First-principles data

The point defect Hf_{Lu} in TaLu2YO7 [Cmcm, No. 63] (1 in 8) was studied in HSE06 hybrid DFT, where its calculated widest band gap in the vicinity of the Fermi level equals 2.866 eV, its calculated highest occupied to lowest unoccupied eigenvalue gap equals 1.696 eV, its total magnetization of the cell equals 1 Bohr magnetons and its largest on-site spin moment equals 0.153 Bohr magnetons. The point defect Ge_{In} (site 2 of 2) in Al3GaIn2As6 [P3m1, No. 156] (1 in 8) was studied in r2SCAN meta-GGA, where its a-axis lattice constant equals 4.108 angstrom, its unit-cell parameter c equals 20.17 angstrom, its average bond length at the dopant site (4 nearest neighbors) equals 2.516 angstrom and its change in cell volume per atom equals -0.288 %. The (10-11) facet of HfPbO3 [R-3, No. 148] (13.9 Å film) was studied in r²SCAN+SOC, where its E_vac − E_CBM equals 2.8 eV. The point defect Sn_{As} (site 2 of 2) in ordered InAs0.75Sb0.25 [P-4m2, No. 115] (1 in 12) was studied in DFT (PBEsol), where its calculated highest occupied to lowest unoccupied eigenvalue gap equals 0.000 eV. Within HSE12s, a sheet of W2SeTe3 [P21/m] (2 layers) is found to have an E_vac − E_CBM of 3.5 eV. The (10-11) facet of Al7La6 [R-3m, No. 166] (14.9 Å film) was studied in r2SCAN meta-GGA, where its density of states within about 0.2 eV of the Fermi energy equals 0.799 states/eV per atom. ordered ZnS0.6Se0.4 [Imm2, No. 44] was studied in sX-LDA, where its calculated electronic band gap equals 2.6 eV. The (001) facet of RhTi2 [Cmcm, No. 63] (4.3 Å film) was studied in HSE06 hybrid DFT, where its WF equals 4.2 eV. A (001) film of AuBiTe (about 10 Å thick (on the ordered crystal's own axes), with In for the outermost Bi) was studied in DFT (PBEsol), where its mean NN distance equals 2.742 angstrom, its height difference Δz between the highest and lowest atoms equals 8.666 angstrom and its distance from a substituted site to the nearest host atom in the film equals 2.653 angstrom. Hg substituting for Cd (site 2 of 3) in Cd3Zn2S3Te2 [Cm] (1 in 9) was studied in DFT (PBEsol), where its calculated widest band gap in the vicinity of the Fermi level equals 0.431 eV and its calculated highest occupied to lowest unoccupied eigenvalue gap equals 0.431 eV. Within PBEsol+DMFT, Mn substituting for Si in CdI2-type SiS2 [P-3m1] (1 in 9) is found to have a long-time d-shell moment in the paramagnet (maximum over sites) of 3.234 Bohr magnetons and a largest instantaneous d-shell magnetic moment of 3.453 Bohr magnetons. A neutral Ti vacancy in ZrTiMoPd [F-43m] (32-atom cell, from the pure elements) was studied in HSE06 hybrid DFT (remark: doubtful: it includes the strain energy of another functional's geometry), where its formation energy equals 3.9 eV.